crystal & space group & functional & density of states within about 0.4 eV of the Fermi level [states/eV per atom] & spin polarisation near the Fermi level [%] & largest spin moment on one atom [μB] & energy relative to the P4/mmm order [meV/atom] \\
\hline
Fe$_3$Co$_4$Si & Cmmm, No. 65 & r²SCAN & 0.399 & -29.40 & 3.076 & 24.69 \\